Compound  Case  Functional  Remark  Shortest bond between an Mo atom of the adsorbate and an Mo atom of the surface [Å]  Shortest F-Mo distance (adsorbate F, surface Mo) [Å]  Length of the longest Mo-F bond within the adsorbed species [Å]
MoF6 on O-precovered Mo(321) (10.8 O/nm²)  A = 1.11 nm²  rev-vdW-DF2  the layer rearranges into a higher form than its reference, and a lower one may exist; it may split as it lands  2.70  2.15  2.21